Calculated properties

Zr-Ga-Sn compound Zr5GaSn3 in P63/mcm, neutral Zr monovacancy, Wyckoff position 4d (1/3, 2/3, 0), Zr-rich conditions; DFT (r2SCAN); defect formation energy: 2.44 eV